layered hexagonal (held flat) AlN with Mg on 12.5% of the cation sites and Hf on 12.5% of the cation sites, with the dopants filling adjacent basal planes in turn, variable-cell relaxation to zero stress, Al36Mg6Hf6N48 supercell | DFT-PBEsol (remark: not checked against measurements) | energy relative to the wurtzite phase 127.2 meV per formula unit
Zn-Hf codoped zincblende Al0.75Sc0.25N with 8.33% and 8.33% of the cations replaced, respectively, unstressed, disorder represented by a single Al28Sc12Hf4Zn4N48 quasirandom cell | DFT (LDA) (remark: not checked against measurements) | energy relative to the wurtzite phase 98.1 meV per formula unit